* Ge4 Sc2 Ti3 (space group Pnma): DFT (r2SCAN) density 5.58 g/cm³, energy above competing phases -46 meV/atom, cohesive energy 5.04 eV/atom, states at Fermi level 0.48 per eV per atom
* Ba1 Fe1 Ge1 Mn4 P2 (space group P4/mmm): DFT (r2SCAN) (remark: the magnetic order is undecided) largest atomic moment 3.44 μB, magnetisation 0.00 T, size of the spin polarisation at Fermi level 0.00 %, lead of parallel spins over the best other order -56 meV per magnetic atom
* ordered In0.5Ga0.5N (space group P3m1): DFT (r2SCAN) density 6.56 g/cm³, energy above competing phases 84 meV/atom, cohesive energy 4.00 eV/atom
* Cd1 O3 Pt1 (space group R-3): hybrid DFT (HSE06) computed band gap 2.79 eV
* Pb2Y15In15O48 (space group P1), (1-11) surface: DFT (r2SCAN) surface energy 1.26 J/m²
* Ti2TaB4 (space group Imm2): DFT (r2SCAN) energy of formation -1.00 eV per atom
* Al2 Na1 Ni2 O12 Sb1 Si2 (space group P-1): r2SCAN+U shear modulus 24 GPa, Young's modulus 65 GPa
* lithium borocarbide(211) slab (space group I4_1md): DFT (r2SCAN) surface energy 1.04 J/m²